First-principles data

Task: estimate the DFT (PBEsol) result for the (001) surface of Ta2OsSi (P42/n).
Answer: surface energy per unit area 2.79 J/m²

Task: estimate the DFT (r2SCAN) result for GaV8C4(201) (C2/m).
Answer: surface energy per unit area 2.69 J/m²